Simulation summary

We ran PBE on a Sn2GePb(11-20) slab (space group P3m1) (9.2 Å thick film) and found that its work function is 3.87 eV.
When a PtNiSi2(110) slab (space group P4mm) (9.2 Å thick film) is calculated with revPBE, the work function is 4.61 eV.